| Formula | Space group | Case | Method | Remark | Result |
|---|---|---|---|---|---|
| the second transition state in the aqueous cleavage of the Si-H bond of Si(OSiH3)2(SiH3)-H (a cluster model of silicon's native oxide) by HF2⁻ | - | 3 further explicit waters, etchant at 1 mol/L, associative path; at this point: Si-H breaks and H transfer | ωB97M-V/SMD//B3LYP-D4 | - | Wiberg index of the scissile Si–H bond to the leaving group 0.18; IAO net charge q(Si) of the central atom 1.48 e; IAO partial charge of the leaving hydrogen atom -0.32 e |
| Si(100)-(2×1) passivated with one I per dimer atom (two per dimer) | - | etch step (*Si)2(*SiI)SiI → the surface without it + SiI2(g) (SiI2 leaving, with its neighbour's I), cell area 1.18 nm² | HSE06-D3(BJ)//r2SCAN+rVV10 | r2SCAN+rVV10 missed its lab check on desorption; a ligand bridges two atoms, which the equation doesn't show; for the first to leave a perfect terrace; includes the strain of a crowded layer; the product is barely a minimum | energy change on desorption of the gaseous product 1.11 eV |
| gas-phase reaction Hf(CH3O)4 + HBr → Hf(CH3O)3Br + CH3OH | - | - | CCSD(T)//ωB97X-D3(BJ) | the same calculation in ωB97M-V missed its lab check on transition metals' reaction enthalpies | ΔH_rxn at 298 K -37.6 kJ mol⁻¹ |
| rutile germanium dioxide | P4_2/mnm, No. 136 | interstitial Mg, defect charge +2, conc. 1E20 cm-3, w/o free-carrier scattering, directional avg. | r2SCAN + T-matrix and Boltzmann transport | this method missed its lab check on dopants that give free carriers; the defect's scattering is probably a little low | lattice thermal conductivity at room temperature with a boundary scattering length of 20 nm 11.5 W/(m K); lattice thermal conductivity at room temperature with a boundary scattering length of 100 nm 18.1 W/(m K); lattice thermal conductivity at room temperature with a boundary scattering length of 1000 nm 26.3 W/(m K) |
| thermal ALD of CuAl2 on Al/Cu-terminated θ-CuAl2(101) from [Cu(iPr-amd)]2, then Al(C2H5)3 | - | doses: 10 Pa for 2 s then 100 Pa for 10 s, with 5 s purges, iPr-amd: N,N'-diisopropylacetamidinate | a mean-field microkinetic model on optB88-vdW//rev-vdW-DF2 (worse than guessing on published processes) | this model missed its lab check; growth from the precursor alone may be false; the precursor already loosens a ligand as it lands; the model has no sink for the precursor's carbon, so any that stays limits growth; saturation is unsure, as dense layers rebuild the surface; no growth of CuAl2, with solid C favoured; that may be false, as this functional puts deposition too far uphill | net Al GPC at 100 °C 0.00 atoms/nm²; net Cu GPC at 100 °C 0.047 atoms/nm² |
| RuCl4* scission to RuCl3* + Cl* on Al-terminated RuAl (100) precovered by 5.6 Cl nm⁻² | - | A = 1.07 nm² | rev-vdW-DF2 | this method missed its lab check on clean surfaces' barriers; the barrier may be too high, as the path starts above the reactants' lowest state; the layer rearranges into a higher form than its reference, and a lower one may exist; the search may have missed a lower arrangement of the layer | E_TS − E_IS, with the adsorbed reactant as initial state 0.91 eV; E_TS − E(gas-phase reactant) -4.00 eV; transition-state energy relative to that on the clean surface, both referenced to the gas phase 2.31 eV |
| O-vacancy defect near the interface between GeO2 and Ge(001) | - | 0.6 Å into the amorphous GeO2 from interface 1, total charge 0, reaction: among the atoms of Ge-Ge + HCl, a step that breaks Ge-Ge and O-H and forms Ge-Cl, Ge-O, Ge-H and Ge-O | HSE06 | one path at one site in one model; may include a change elsewhere in the stack; not checked against measurements | energy of reaction (final minus initial state) -1.68 eV |
| monoclinic zirconia | - | pair made of Ti on the Zr site and Hf on the Zr site, charge 0, atom: O with 2 Zr at 2.13 Å, 1 Hf at 2.20 Å and 1 Ti at 2.34 Å, 2.2 Å from the defect | r2SCAN | - | net Bader charge on O in the ground state -1.32 e; Δq_Bader(O) relative to the pristine bulk 0.04 e |
| polar o-ZrO2 with 6.25% of the cations replaced by Er and 1.56% of the O sites left vacant as compensation | - | Zr30Er2O63 SQS (one configuration), (111) film strained biaxially by -2%, collective polarization reversal, anions crossing the cation planes, Pbcm-mediated | LDA | the same calculation in r2SCAN+rVV10 missed its lab check; real films switch at far lower fields | forward intrinsic coercive field (maximum-slope estimate from the switching path) 14.8 MV/cm; intrinsic switching field from the maximum slope of the energy path, backward 13.4 MV/cm |
| Sb_4 cluster on the clean ZrN(100) surface | - | lowest-energy isomer identified, without surface reaction | RPBE | the same calculation in r2SCAN+rVV10 missed its lab check; the program warned about an electronic state | energy to remove one atom from the cluster as an isolated adatom 0.48 eV |
| gaseous Rh(PF3)2 | - | name: bis(trifluorophosphine)rhodium | G0W0@ωB97X-D3(BJ)//ωB97X-D3(BJ) | not checked against measurements | electron binding energy of occupied level 13, numbered downward from the highest with degenerate levels taken together 16.3 eV; electron binding energy of occupied level 14, numbered downward from the highest with degenerate levels taken together 17.2 eV; electron binding energy of occupied level 15, numbered downward from the highest with degenerate levels taken together 18.4 eV; electron binding energy of occupied level 16, numbered downward from the highest with degenerate levels taken together 18.7 eV; electron binding energy of occupied level 17, numbered downward from the highest with degenerate levels taken together 19.3 eV; electron binding energy of occupied level 18, numbered downward from the highest with degenerate levels taken together 22.4 eV |
| O-vacancy defect near the interface between SiO2 and Si(111) | - | at a depth of 2.5 Å in amorphous SiO2 from interface 2, 2-fold coordinated by Si | r2SCAN | one site in one model; a metastable level in HSE06; the carrier is trapped on other atoms nearby; its rebonding leaves an atom further out short of a bond; the defect moves or rebonds away from this site; the same calculation in HSE06 missed its lab check | defect level (+2/+1) above E_V of silicon 0.20 eV |
| O interstitial near the amorphous Al2O3/amorphous In3GaZn2O8 interface | - | 6.2 Å inside amorphous In3GaZn2O8 from interface 2, 1×In + 2×O bonding in charge state +2, 2×In + 1×Zn in charge state -2 | HSE06 | one site in one model; shallow levels aren't counted; the defect moves or rebonds away from this site; its depth differs with its charge | stable charge state at the VBM of amorphous In3GaZn2O8 2 e; charge state of lowest formation energy at the conduction band minimum of amorphous In3GaZn2O8 -2 e |
| orthorhombic Hf0.5Zr0.5O2(100) on amorphous SiO2 | - | Zr atom (bonded to 1 F at 2.13 Å and 6 O at 2.13 to 2.34 Å; bonded to the added F; 1.6 Å into the orthorhombic Hf0.5Zr0.5O2 from the interface) at an O vacancy with added F (charge 0; spin moment 1 μB; 0.7 Å into the orthorhombic Hf0.5Zr0.5O2 from the interface) in a stack | HSE06 ΔSCF | atoms' shifts narrowly missed their lab check; one small model of the interface; the alloy is an ordered stand-in; the mean of any spin-split line | Zr 3d core-level shift from the average line within undefected orthorhombic-phase Hf0.5Zr0.5O2 -1.87 eV |
| amorphous In-Ga-Zn oxide (In:Ga:Zn = 5:1:6) | - | O atom (bonded to 4 Zn; 3.25 Å from the defect) at an O vacancy with one H 2.6 Å away (charge -1; as H on metal; the missing O was bonded to 2 In and 2 Zn; the metals nearest to the vacant site are In at 1.6 Å, In at 1.9 Å, Zn at 2.6 Å, Zn at 2.7 Å and Zn at 2.9 Å) | r2SCAN | such values missed their lab check; a learned potential made the glass; it may ionize in a larger cell; metals trap two of the electrons, and in HSE06 such forms are almost never as stable as charge +1 | ¹⁷O C_Q 2.04 MHz; asymmetry η_Q of the quadrupole coupling tensor 0.89 |
| monoclinic arsenic telluride | - | Pb on the As site, Wyckoff letter i, multiplicity 4, bonded to 3 Te, mean bond length 2.67 Å | DD-RSH-CAM | - | closest lead–tellurium distance, charge state +1 3.06 Å; Pb off-site displacement, q = +1 0.82 Å; closest lead–tellurium distance, charge state -1 3.01 Å; Pb off-site displacement, q = -1 0.52 Å |
| Ti on Ga's site with added H near the interface of amorphous Al2O3 on β-Ga2O3(-201) | - | 2.3 Å deep, β-Ga2O3 side of interface 1 | HSE06 | one site in one model; its depth differs with its charge | total spin magnetisation in charge state +1 1 Bohr magnetons; highest Hirshfeld atomic spin density, on Ti, q = +1 0.87 Bohr magnetons |
| the gas-phase oxidative addition Ir(hfac)(CO)2 + N2H4 → Ir(hfac)(NH2)2(CO)2 | - | hfac: hexafluoroacetylacetonate | ωB97M-V//ωB97X-D3(BJ) | this method missed its lab check on transition metals' reaction enthalpies | ΔH_rxn at 298 K -38.4 kJ mol⁻¹; ΔG_rxn (100 °C, 1 bar) 21.6 kJ mol⁻¹; ΔG_rxn (200 °C, 1 bar) 37.6 kJ mol⁻¹; ΔG_rxn (300 °C, 1 bar) 53.2 kJ mol⁻¹; ΔG_rxn (400 °C, 1 bar) 68.4 kJ mol⁻¹ |
| HfC | Fm-3m | Sn on C's site, rich limits set by the pure elements or spontaneous vacancies, ignoring other compounds | RPBE on r2SCAN geometries | not checked against measurements | Sn impurity formation energy in the Hf-rich limit, referenced to bulk Sn 5.53 eV; Sn impurity formation energy in the C-rich limit, referenced to bulk Sn 6.65 eV |
| monoclinic hafnium oxide | - | pair made of Si on the Hf site and S on the O site, charge +1, spin 1/2, on the O site with 4 Hf at a mean 2.20 Å, about C1 symmetry, nucleus: O with 3 Hf at 2.04 to 2.18 Å, 2.74 Å from the atom with the most spin | DD-PBE0 on HSE06 geometries | this charge is never the stable one | isotropic hyperfine parameter a for ¹⁷O -5.00 MHz; uniaxial hyperfine constant b of the oxygen-17 nucleus (A∥ = a + 2b) -1.86 MHz; ¹⁷O quadrupole coupling constant 1.03 MHz; Voronoi spin population of the atom 0.011 electrons |
| a-In-Zn-O (cation ratio In:Zn = 2:1) | - | O atom (bonded to 4 In; 3.22 Å from the defect) at interstitial H (charge -1; as a hydroxyl; nearest metals Zn at 2.5 Å, In at 2.5 Å, Zn at 2.5 Å, In at 2.9 Å and Zn at 3.1 Å) | r2SCAN | such values missed their lab check; a learned potential made the glass; it may ionize in a larger cell; metals trap two of the electrons, and in HSE06 such forms are almost never as stable as charge +1 | ¹⁷O C_Q -2.50 MHz; asymmetry η_Q of the quadrupole coupling tensor 0.59 |
| amorphous As2Se3 | - | reaction Se-Se + HF → Se-F + H-Se of one molecule with one Se-Se bond, at one 2.37 Å bond picked as typical, with the attacked Se bonded to 1 Se and 1 As, and the leaving Se to 1 Se and 1 As at an angle of 90° to the bond | r2SCAN+rVV10 | barely checked against measurements; a learned potential made the glass; other bonds change too; probably about 0.2 eV too low, to judge by coupled cluster on molecules | barrier height ΔE‡ relative to the infinitely separated molecule and glass 1.64 eV; activation energy E_a from the lowest-energy pre-reaction state at the bond 1.96 eV |
| Hf-O bond cleavage in the Hf(OH)3-OY(OH)2(H2O) cluster model of doped or mixed HfO2 by HF in aqueous solution | - | plus 3 explicit H2O, etchant conc. 1 M, route beginning with attachment of the incoming group to the metal | PBE0-D3(BJ)/SMD//B3LYP-D4 | this method missed its lab check; a structure keeps a stray imaginary mode; includes the metal's uptake of water; the metal may hold too few waters; forms with a further bridge, which can be much lower, were left out | G_rel of the intermediate after coordination of a new non-water ligand to the metal and before bond cleavage (25 °C, reference: separated reactants) -128.1 kJ mol⁻¹ |
| amorphous multicomponent oxide with In, Ga and Zn cations in a mole ratio of 1:4:1 | - | O atom (bonded to 1 In, 1 Ga and 1 Zn; 3.40 Å from the defect) at an O vacancy (charge 0; the missing O was bonded to 1 In and 2 Ga; nearest metals Ga at 1.3 Å, In at 1.9 Å, Ga at 2.0 Å, Zn at 3.3 Å and Ga at 3.4 Å) | r2SCAN | such values missed their lab check; a learned potential made the glass | ¹⁷O C_Q 5.25 MHz; asymmetry η_Q of the quadrupole coupling tensor 0.83 |